DFT results

formula, system, theory, quadrupole coupling eQVzz/h of ¹⁷O [MHz], net spin on the atom (in its Voronoi cell) [electrons]
baddeleyite-type hafnium(IV) oxide, "Hf-site Pd (Pd_Hf), charge +1, spin 1/2, about C1 symmetry, nucleus: O with 3 Hf at 2.03 to 2.16 Å, 2.94 Å from the atom with the most spin", r2SCAN on HSE06 geometries, -1.20, 0.041
α-aluminum(III) oxide, "Ga–La complex (Ga_Al–La_Al), charge +1, spin 1/2, about C1 symmetry, nucleus: O with 4 Al at 1.86 to 1.99 Å, 2.52 Å from the atom with the most spin", r2SCAN on HSE06 geometries, 1.84, 0.051